Q: What does r2SCAN+SOC give for LaYGeSe (11-20) [#160] (film 4.2 angstroms in thickness) (remark: doubtful: it includes the strain energy of another functional's geometry)?
A: The surface energy is 1.00 J/m².

Task: estimate the r2SCAN+rVV10 result for the (100) surface of Cd2Zn3S4Se [Imm2] (3.9 Å film).
Answer: computed band gap 2.69 eV

Q: What does DFT (r2SCAN) give for a (010) film of MgNi5 (about 11 Å thick, with Pt for the outermost Ni) (remark: doubtful)?
A: The work function is 5.24 eV.

Q: What does r2SCAN+D3(BJ) give for Nb2Pt2S4Te3Se [P1]?
A: The energy of formation is -0.65 eV per atom.

Q: What does optB86b-vdW give for an antimony-on-tantalum substitution (Sb(Ta)) in TaMoS4 [#160] (on 1 of 4 sublattice sites) (remark: doubtful)?
A: The density of states within about 0.4 eV of the Fermi level is 0.255 states/eV per atom.

Q: What does DFT (r2SCAN) give for HfTaNb (11-20) [#156] (film 4.7 angstroms in thickness)?
A: The mean distance to the nearest neighbour is 2.666 Å, the distance between the film's outermost nuclei is 2.360 Å and the shortest distance between two atoms is 2.609 Å.

Q: What does DFT (PBEsol) give for BaGaGeH (11-20) [#156] (film 8.6 angstroms in thickness)?
A: The electron affinity is 3.19 eV.

Task: estimate the DSH result for a neutral vacancy on the thallium sublattice (V(Tl)) in Rb4TlF5 [#79] (40-atom simulation cell).
Answer: computed gap between filled and empty levels 4.044 eV, net spin moment of the cell 1 μB and largest spin moment on one atom 0.349 μB

Q: What does DFT-LDA give for ScAl5N6 (10-10) [#157] (film 14.3 angstroms in thickness) (remark: doubtful: it includes the strain energy of another functional's geometry)?
A: The surface energy is 2.60 J/m².

Q: What does rev-vdW-DF2 give for ordered Hf0.6Zr0.4SSe [#8] (remark: doubtful)?
A: The mean electron mass is 0.49 electron masses.

Q: What does DFT (r2SCAN) give for a neutral O interstitial in SrRuCoO6 [P312] (27-atom cell) (remark: doubtful)?
A: The net spin moment of the cell is 3 μB and the largest spin moment on one atom is 1.216 μB.

Task: estimate the r2SCAN+SOC result for a neutral titanium antisite on the arsenic site (Ti(As)) (next to 3 Ti and 3 Zr) in ordered Zr0.75Ti0.25Sb0.5As0.5 [#156] (32-atom supercell, elemental reference states) (remark: doubtful: it includes the strain energy of another functional's geometry).
Answer: defect formation energy 4.46 eV

Task: estimate the hybrid DFT (HSE06) result for Li2PbGeCl6 [#146].
Answer: computed band gap 4.76 eV

Q: What does DFT (r2SCAN) give for SrCa2Zn2Ga2 [R-3m]?
A: The energy of formation is -0.42 eV per atom.

Q: What does DFT (r2SCAN) give for a neutral V vacancy in V2W3N5 [P-6m2] (40-atom cell, from the pure elements)?
A: The defect formation energy is 3.05 eV.

Task: estimate the MACE-MPA-0+D3(BJ) (machine-learned potential) result for Cd5ZnS5Se [#8].
Answer: shear modulus (Hill average) 14.55 GPa, Young's modulus (Hill average) 40.22 GPa and Poisson's ratio (Hill average) 0.382

Task: estimate the WC result for a sheet of Zr2TaS6 (remark: doubtful).
Answer: density of states within about 0.4 eV of the Fermi level 0.417 states/eV per atom

Q: What does rev-vdW-DF2 give for Al2SnIBr5 [P1]?
A: The energy of mixing from Al2SnI6 and Al2SnBr6 in the R3 structure is 0.905 meV/atom.

Task: estimate the vdW-DF2 result for a neutral vacancy on the lanthanum sublattice (V(La)) (8-fold site) in La3Au8Al3 [#2] (28-atom supercell, elemental reference states) (remark: doubtful: it includes the strain energy of another functional's geometry).
Answer: defect formation energy 2.40 eV

Task: estimate the rVV10 result for an indium-on-vanadium substitution (In(V)) (site 2 of 2) in TaV2SnS8 [#10] (on 1 of 4 sublattice sites).
Answer: density of states within about 0.4 eV of the Fermi level 0.431 states/eV per atom, spin polarisation near the Fermi level 59.91 %, net spin moment of the cell 3.49 μB and largest spin moment on one atom 1.443 μB

Task: estimate the DFT (PBEsol) result for an iridium-on-iron substitution (Ir(Fe)) (next to 2 Fe and 6 Si) in diiron silicide [#164] (on 1 of 24 sublattice sites).
Answer: density of states within about 0.4 eV of the Fermi level 0.656 states/eV per atom, spin polarisation near the Fermi level 21.40 %, net spin moment of the cell 25.02 μB and largest spin moment on one atom 2.593 μB

Q: What does HSEsol give for Ti4Nb2CN5 (100) [#12] (film 13.6 angstroms in thickness)?
A: The density of states within about 0.2 eV of the Fermi level is 0.326 states/eV per atom.

Task: estimate the r2SCAN-L result for a sheet of SnZnSe2 [#186] (3-layer slab) (remark: doubtful).
Answer: ionization potential 6.26 eV

Q: What does DFT (r2SCAN) give for Au3Ag2In4 (11-20) [#156] (film 6.7 angstroms in thickness) (remark: doubtful)?
A: The density of states within about 0.2 eV of the Fermi level is 0.439 states/eV per atom.